Calculations on Ta$_2$CrMn [P4/mmm] with HSE06 yield an electronic DOS in a window of about ±0.2 eV centered on the Fermi energy of 0.659 states/eV per atom and a ⟨v$_F$⟩ of 4.392 10⁵ m/s.

Calculations on Ba$_2$ScBiO$_6$ [R$\bar{3}$] (-1% biaxial strain in the (0001) plane) with SevenNet-0 (machine-learned potential) (remark: doubtful) yield a lowest ω$_{opt}$(Γ) (< 0 if imaginary) of -36.27 cm⁻¹.

With GFN1-xTB (tight binding), we obtain for Ga$_5$PAs$_4$ [I$\bar{4}$m2] (-0.8% biaxial strain in the (001) plane) a lowest ω$_{opt}$(Γ) (< 0 if imaginary) of 50.77 cm⁻¹.

With HSE06, we obtain for NiCu$_3$ [P4/mmm] a theoretical bandgap of 0.00 eV. Experiment gives Cu0.75Ni0.25 (alloy, Fm-3m) a band gap of 0 eV (metallic, no gap).

With r²SCAN+D3(BJ)-ATM, we obtain for titanium(IV) oxide(B) [C2/m] (+0.5% uniaxial strain along [001]) a mean clamped-ion dielectric constant of 5.527 and a static refractive index n(0) averaged over directions of 2.351. Experimentally, unstrained TiO2 (phase not stated) has a refractive index of 2.9 (at 488 nm, 298 K). Experimentally, unstrained TiO2 (rutile, P42/mnm) has an electronic permittivity of 7.33 (low temperature).

Calculations on InGa$_4$AlN$_6$ [P3m1] with PBEsol yield a C$_{13}$ of 93.62 GPa, a C$_{33}$ of 364.8 GPa, a C$_{44}$ of 77.21 GPa, a VRH Poisson's ratio of 0.276, a Vickers hardness predicted by an empirical model of 14.17 GPa and a longitudinal wave velocity of the polycrystalline aggregate of 7.173 km s⁻¹.

Calculations on Cs$_2$HgPo$_2$ [C2/m] (+1% uniaxial strain along [001]) with PBEsol yield a theoretical bandgap of 0.77 eV.

Calculations on Pb$_3$CdSnS$_5$ [R3m] (+1% uniaxial strain along [0001]) with HSE06 yield a theoretical minimum vertical band gap of 0.806 eV, a strain energy E$_s$ of 0.479 meV/atom and an applied uniaxial stress (σ > 0 for tension) of 0.630 GPa.

With LDA, we obtain for SnPbGe$_2$ [P$\bar{4}$m2] an electronic DOS in a window of about ±0.2 eV centered on the Fermi energy of 0.109 states/eV per atom.

With PET-OMat-S (machine-learned potential), we obtain for BeCd$_2$Hg$_2$Se$_5$ [I$\bar{4}$m2] a V/N of 27.4 Å3/atom.

Calculations on Li$_2$CdSiSe$_4$ [I$\bar{4}$] (-2.4% uniaxial strain along [100]) with PBEsol yield a lowest ω$_{opt}$(Γ) (< 0 if imaginary) of 51.46 cm⁻¹.

With LDA, we obtain for GaAs [P63/mmc] a formation energy from the elements of -0.03 eV per atom. When GaAs (F-43m) is measured, the formation enthalpy is -17 kcal/mol, or -0.369 eV/atom (298 K).